W(110) (clean surface), inhibitor layer of 3-hexyne (bound by hexyne → C6H9* + ½ H2), 1.48 nm² cell | rev-vdW-DF2//r2SCAN+rVV10 (remark: r2SCAN+rVV10 missed its lab check on layers' densities and losses) | saturation coverage, until sites run out or further molecules gain over 2.0 eV less than the first: 3.4 molecules per nm²